Calculated properties

According to SevenNet-0 (machine-learned potential), ordered MgW0.5Mo0.5N2 (P-6m2) has a bulk modulus of 268 GPa.
At the MACE-MPA-0 (machine-learned potential) level, Cd2GeSe4 (Ama2) shows a bulk modulus of 23 GPa.
According to MACE-MPA-0 (machine-learned potential), Li2MgSnS4 (I-4) has a bulk modulus of 34 GPa.
At the DFT-r2SCAN level, Rh2CoGe (I4/mmm) (remark: doubtful: it relaxed to a cell whose proportions differ from the given one's by over 8%) shows a bulk modulus of 220 GPa.
According to DFT-PBEsol, NbMoCo8Al2 (P3m1) has a bulk modulus of 238 GPa.
At the SevenNet-l3i5 (machine-learned potential) level, Sm6TaO12 (R-3) shows a bulk modulus of 132 GPa.
According to SevenNet-0 (machine-learned potential), NiTiO3 (R3) has a bulk modulus of 134 GPa.
According to PET-OMat-S (machine-learned potential), CaPd4O8 (R-3m) has a bulk modulus of 80 GPa.
At the MACE-MPA-0 (machine-learned potential) level, ScVCu4Ga2 (P4/mmm) (remark: not the ground state) shows a bulk modulus of 104 GPa.
According to MACE-MPA-0+D3(BJ) (machine-learned potential), CsMg4SbAs2 (P4/mmm) has a bulk modulus of 27 GPa.
According to DFT-r2SCAN, YHf3N4 (P63/mmc) has a bulk modulus of 242 GPa.
At the DFT (LDA) level, Y3HfO (Pm-3m) shows a bulk modulus of 91 GPa.